DFT results

## Ba₂Pt₄CuGe₃ [P-4m2, tetragonal]
DFT (LDA) results
remark: doubtful: it includes the strain energy of another functional's geometry
energy of formation: -0.7 eV/atom